Relaxed structures from a DFT study of interstitial H in amorphous In-Si-Zn oxide (In:Si:Zn = 3:1:2)

They can include metastable forms and reference structures, such as a clean host or a free molecule. Learned potentials proposed many of the starting structures, and made any amorphous part.

A periodic cell (HIn30O85Si10Zn20, charge -1), relaxed in r2SCAN:
146
Lattice="12.1885 0 0 0 12.1885 0 0 0 12.1885" pbc="T T T"
O 2.704 11.116 0.05
O 12.001 1.366 0.052
O 6.505 5.794 0.052
Si 3.431 0.323 0.316
O 5.44 3.222 0.274
In 3.323 9.086 0.343
O 3.92 6.913 0.692
Zn 1.187 2.287 1.086
O 11.378 3.497 1.233
O 2.473 3.806 1.174
O 1.514 8.165 1.238
In 2.124 6.01 1.271
O 10.587 6.745 1.268
O 7.007 8.13 1.301
O 7 11.007 1.309
In 11.64 8.781 1.389
Zn 9.085 11.038 1.351
O 12.021 10.954 1.442
O 3.586 0.783 1.886
In 5.625 6.603 1.897
Zn 8.742 7.579 1.895
In 9.858 4.655 2.007
In 4.269 2.961 2.11
Zn 6.64 0.48 2.246
O 9.699 9.351 2.214
O 8.752 0.45 2.414
O 3.946 9.627 2.365
O 0.935 1.023 2.556
In 6.186 9.586 2.71
Si 0.453 11.68 2.715
O 8.606 3.103 2.831
O 5.998 2.111 2.86
O 5.091 4.891 2.947
O 8.274 5.808 2.859
In 2.047 8.606 3.271
O 1.61 10.736 3.319
Si 8.976 1.639 3.447
O 2.127 6.363 3.388
O 12.061 8.167 3.531
In 3.596 11.476 3.472
In 6.853 3.923 3.628
O 5.746 7.79 3.637
O 5.697 11.455 3.703
O 10.562 1.893 3.833
O 3.224 3.14 3.939
O 11.106 4.625 3.877
H 11.104 0.462 3.968
Zn 1.765 1.907 4.046
O 11.503 11.728 3.953
In 10.049 8.834 4.294
Si 11.112 3.193 4.702
In 0.252 6.319 4.667
O 8.168 1.279 4.818
In 3.508 4.975 4.834
O 2.914 0.621 4.943
In 8.862 6.382 4.932
O 7.522 9.766 4.942
O 3.068 9.327 5.02
O 0.431 2.783 5.095
Zn 4.651 8.164 5.105
O 5.687 3.429 5.379
O 7.784 4.673 5.476
In 6.746 11.902 5.458
Zn 4.326 2.041 5.577
O 1.593 5.316 5.924
Zn 11.879 11.324 5.855
O 10.175 3.295 6.006
O 4.101 6.552 5.992
O 10.816 6.375 6.133
O 1.061 8.052 6.123
O 10.754 9.694 6.072
Si 7.246 8.847 6.288
O 7.575 7.239 6.371
Si 2.133 9.262 6.388
O 5.047 0.424 6.486
Si 6.753 3.927 6.543
O 1.388 10.722 6.547
O 3.414 3.436 6.746
O 5.654 8.867 6.671
Zn 2.549 0.148 6.77
O 10.805 0.385 6.857
In 9.039 1.664 6.896
In 1.352 3.436 6.903
O 7.924 12.032 7.146
Zn 9.661 10.847 7.228
Zn 10.504 4.776 7.307
O 7.383 2.741 7.385
Zn 2.285 6.656 7.36
In 11.453 8.015 7.447
O 8.119 9.445 7.489
O 5.94 4.845 7.614
O 1.352 1.458 7.656
In 5.431 6.901 7.686
O 3.008 8.867 7.666
O 11.957 3.785 8.138
Zn 4.802 0.242 8.351
Zn 11.612 1.486 8.386
In 4.191 4.028 8.609
O 9.195 5.12 8.634
O 0.722 6.628 8.625
Zn 8.452 6.9 8.615
O 3.68 6.161 8.674
O 0.115 9.378 8.809
In 7.386 10.811 8.841
Zn 0.96 10.995 8.769
O 2.86 11.693 8.751
O 9.967 7.997 8.866
O 9.729 1.97 8.963
O 9.569 11.087 9.148
O 4.492 1.956 9.302
O 6.683 7.146 9.336
Zn 3.688 9.79 9.258
O 5.357 10.851 9.328
O 2.217 3.521 9.639
In 2.159 1.364 9.683
In 0.445 4.889 9.845
O 0.276 0.223 9.885
In 9.167 3.755 10.146
In 0.688 7.998 10.286
O 7.284 0.322 10.444
In 9.878 9.416 10.429
In 9.38 0.527 10.471
O 7.017 3.672 10.546
O 2.73 8.514 10.529
Zn 3.499 6.631 10.591
O 7.719 9.681 10.635
O 11.386 3.492 10.739
O 4.585 4.781 10.676
In 5.938 1.829 10.795
O 11.458 6.42 10.93
In 6.897 7.81 11.306
Zn 2.898 3.891 11.444
O 1.86 5.719 11.364
Si 5.962 4.475 11.52
O 9.091 7.614 11.543
O 11.718 9.244 11.53
In 6.202 10.859 11.528
O 5.181 9.079 11.595
Zn 11.938 11.61 11.733
O 2.65 1.566 11.758
O 9.472 2.211 11.785
O 9.937 11.253 11.832
O 4.97 0.328 11.935
Si 10.152 6.424 11.86
O 9.377 5.006 11.989
Si 11.032 2.644 12.075

A periodic cell (HIn30O85Si10Zn20, charge -1), relaxed in HSE06:
146
Lattice="12.1885 0 0 0 12.1885 0 0 0 12.1885" pbc="T T T"
O 12.002 1.395 0.045
O 2.748 11.107 0.039
O 6.489 5.798 0.051
O 5.395 3.238 0.241
Si 3.45 0.322 0.302
In 3.326 9.074 0.34
O 3.921 6.928 0.741
Zn 1.21 2.275 1.068
O 11.355 3.507 1.241
O 2.485 3.805 1.169
O 1.512 8.165 1.24
In 2.138 6.01 1.268
O 10.579 6.769 1.263
O 7.011 8.122 1.306
O 6.999 11 1.307
In 11.645 8.785 1.379
Zn 9.085 11.041 1.363
O 12.053 10.953 1.433
O 3.591 0.796 1.866
In 5.634 6.603 1.906
Zn 8.747 7.588 1.908
In 9.848 4.659 2.012
In 4.279 2.983 2.106
O 9.726 9.36 2.224
Zn 6.649 0.48 2.256
O 8.745 0.469 2.412
O 3.931 9.649 2.355
O 0.954 1.021 2.55
In 6.143 9.597 2.676
Si 0.471 11.682 2.709
O 6.007 2.135 2.816
O 8.611 3.11 2.872
O 5.121 4.893 2.95
O 8.296 5.814 2.872
In 2.046 8.608 3.258
O 1.621 10.74 3.32
O 2.108 6.356 3.378
In 3.596 11.503 3.44
Si 8.976 1.638 3.463
O 12.073 8.158 3.53
In 6.849 3.908 3.647
O 5.719 7.823 3.616
O 5.689 11.464 3.692
O 10.563 1.887 3.841
H 11.119 0.469 3.946
O 3.231 3.167 3.927
O 11.109 4.622 3.885
O 11.516 11.739 3.936
Zn 1.776 1.924 4.04
In 10.082 8.802 4.288
Si 11.112 3.191 4.704
In 0.237 6.317 4.67
O 8.175 1.249 4.826
In 3.45 4.998 4.813
O 2.925 0.63 4.926
In 8.85 6.393 4.936
O 3.041 9.278 5.014
O 7.46 9.794 4.992
O 0.433 2.786 5.091
Zn 4.653 8.15 5.12
O 5.741 3.353 5.394
O 7.776 4.684 5.478
In 6.736 11.884 5.465
Zn 4.326 2.039 5.588
Zn 11.853 11.306 5.838
O 1.576 5.319 5.92
O 10.187 3.279 6.014
O 4.119 6.518 5.974
O 10.809 6.379 6.136
O 1.035 8.046 6.135
O 10.733 9.684 6.065
Si 7.22 8.847 6.313
O 7.564 7.247 6.354
Si 2.11 9.253 6.379
O 5.045 0.405 6.485
Si 6.776 3.906 6.548
O 1.379 10.718 6.52
Zn 2.532 0.144 6.749
O 3.395 3.43 6.74
O 5.634 8.824 6.711
O 10.794 0.358 6.869
In 9.049 1.639 6.903
In 1.34 3.434 6.899
Zn 9.637 10.825 7.239
O 7.909 12.027 7.158
Zn 10.502 4.768 7.313
O 7.446 2.764 7.41
Zn 2.276 6.664 7.359
In 11.449 8.013 7.452
O 8.089 9.435 7.518
O 5.935 4.81 7.606
O 1.346 1.46 7.654
In 5.455 6.859 7.679
O 2.983 8.871 7.658
O 11.98 3.818 8.144
Zn 4.803 0.239 8.352
Zn 11.611 1.447 8.396
In 4.18 4.018 8.592
O 3.687 6.148 8.641
O 0.729 6.634 8.649
O 9.22 5.125 8.666
Zn 8.47 6.899 8.671
O 2.862 11.703 8.734
O 0.131 9.378 8.792
Zn 0.967 11 8.762
O 9.978 8.02 8.87
In 7.382 10.813 8.855
O 9.744 1.959 8.976
Zn 3.688 9.79 9.239
O 9.555 11.085 9.166
O 4.509 1.962 9.296
O 6.682 7.136 9.347
O 5.36 10.849 9.335
O 2.226 3.513 9.642
In 2.163 1.366 9.669
O 0.296 0.224 9.888
In 0.455 4.896 9.857
In 9.176 3.754 10.153
In 0.671 8.017 10.279
O 7.274 0.329 10.445
In 9.862 9.421 10.441
In 9.358 0.531 10.477
Zn 3.466 6.624 10.542
O 2.721 8.507 10.532
O 7.027 3.667 10.568
O 4.599 4.801 10.641
O 7.711 9.685 10.649
O 11.384 3.517 10.748
In 5.938 1.839 10.791
O 11.472 6.427 10.948
In 6.892 7.813 11.312
Zn 2.933 3.889 11.439
O 1.878 5.701 11.373
Si 5.956 4.485 11.506
O 9.086 7.602 11.513
O 11.696 9.236 11.525
In 6.196 10.861 11.53
O 5.188 9.082 11.615
O 2.656 1.548 11.737
Zn 11.923 11.641 11.739
O 9.476 2.219 11.775
O 9.934 11.273 11.836
O 4.99 0.34 11.935
Si 10.156 6.431 11.861
O 9.386 5.013 11.999
Si 11.027 2.666 12.078

A periodic cell (In30O85Si10Zn20), relaxed in r2SCAN:
145
Lattice="12.1885 0 0 0 12.1885 0 0 0 12.1885" pbc="T T T"
O 11.997 1.329 0.066
O 6.523 5.746 0.08
Si 3.368 0.327 0.289
In 3.257 9.148 0.305
O 5.511 3.179 0.373
O 3.946 6.888 0.676
Zn 1.11 2.269 1.191
O 11.418 3.475 1.238
O 2.444 3.797 1.222
O 10.597 6.852 1.196
O 1.521 8.16 1.23
O 7.062 11.037 1.239
In 2.137 6.015 1.254
O 7.158 7.981 1.283
In 11.653 8.78 1.315
O 12.008 10.919 1.444
Zn 9.146 11.086 1.361
O 3.522 0.788 1.862
In 5.65 6.503 1.891
In 9.918 4.662 2.016
In 4.232 2.909 2.128
Zn 8.828 7.634 2.092
O 9.73 9.384 2.239
In 5.988 9.532 2.233
O 3.85 9.733 2.295
Zn 6.716 0.374 2.369
O 8.777 0.473 2.441
O 0.798 0.975 2.631
O 8.573 3.123 2.823
Si 0.334 11.619 2.8
O 5.868 1.92 3.019
O 5.181 4.798 3.018
O 8.65 5.963 3.074
In 2.043 8.667 3.261
O 1.608 10.756 3.336
Si 9.097 1.673 3.447
O 2.143 6.41 3.379
O 5.644 7.883 3.442
O 12.024 8.168 3.52
In 3.625 11.5 3.496
O 10.643 2.015 3.77
In 6.782 3.64 3.756
O 11.224 4.688 3.844
O 5.781 11.366 3.842
Zn 1.7 1.928 4.012
O 3.214 3.196 3.98
O 11.371 11.39 3.957
In 10.403 9.432 4.222
Si 11.161 3.26 4.68
In 0.264 6.362 4.652
O 8.295 1.35 4.843
In 3.379 5.101 4.789
O 8.512 8.415 4.773
O 2.867 0.673 4.861
Zn 4.736 8.188 5.043
O 3.146 9.356 4.976
O 0.455 2.829 5.14
In 8.934 6.19 5.114
O 7.457 4.734 5.416
In 6.449 0.367 5.509
Zn 4.103 2.142 5.609
O 6.014 2.735 5.691
Zn 12.019 11.502 5.785
O 10.15 3.419 5.935
O 1.562 5.367 5.949
O 4.161 6.579 5.968
O 10.81 6.406 6.083
O 1.159 8.063 6.097
O 11.021 9.68 6.148
Si 7.69 8.535 6.218
O 6.064 8.6 6.397
Si 2.217 9.29 6.352
O 1.484 10.754 6.547
O 4.668 0.413 6.628
O 3.427 3.581 6.73
Si 6.826 3.827 6.661
Zn 2.669 0.139 6.766
O 7.979 7.039 6.847
O 10.847 0.373 6.902
In 9.103 1.622 6.944
In 1.375 3.458 6.927
O 8.227 9.85 6.953
O 7.497 0.233 7.277
Zn 10.484 4.721 7.364
Zn 2.367 6.691 7.37
Zn 10.006 10.732 7.364
In 11.548 7.982 7.454
O 1.441 1.45 7.641
O 7.902 3.157 7.598
O 5.857 4.729 7.582
O 3.165 8.872 7.58
In 5.531 6.837 7.668
O 11.959 3.719 8.14
Zn 11.671 1.523 8.437
Zn 4.809 0.216 8.508
O 0.755 6.606 8.602
In 7.4 10.793 8.635
In 4.153 4.026 8.665
O 3.753 6.179 8.7
O 9.923 8.256 8.703
Zn 8.564 6.9 8.817
O 0.285 9.331 8.776
Zn 0.99 11.011 8.768
O 9.548 5.26 8.911
O 2.876 11.657 8.893
O 9.796 1.929 9.016
O 9.492 11.121 9.12
Zn 3.65 9.796 9.215
O 4.506 1.97 9.344
O 5.404 10.74 9.304
O 6.685 7.089 9.397
O 2.196 3.53 9.622
In 2.16 1.356 9.691
In 0.406 4.885 9.84
O 0.265 0.226 9.868
In 9.159 3.705 10.157
In 0.758 7.976 10.292
O 7.274 0.347 10.445
In 9.868 9.443 10.432
In 9.363 0.522 10.5
O 2.831 8.493 10.519
O 7.687 9.644 10.49
O 7.017 3.652 10.57
Zn 3.565 6.578 10.641
O 11.413 3.464 10.755
O 4.565 4.697 10.755
In 5.921 1.818 10.865
O 11.499 6.44 10.92
O 9.107 7.557 11.325
In 6.928 7.802 11.34
O 1.867 5.72 11.353
In 6.254 10.895 11.416
Zn 2.827 3.837 11.47
O 11.762 9.274 11.466
Si 5.969 4.426 11.569
Zn 12.004 11.587 11.741
O 2.635 1.616 11.754
O 9.476 2.208 11.813
Si 10.166 6.431 11.822
O 9.941 11.218 11.811
O 4.9 0.272 11.893
O 5.304 9.171 12.04
Si 11.047 2.619 12.082
O 9.422 5.006 12.05
O 2.576 11.156 12.182
